DFT results

| crystal | symmetry | theory | N(E$_F$) [per eV per atom] |
|---|---|---|---|
| Zr3GeAs2 | Immm | DFT-r2SCAN | 0.46 |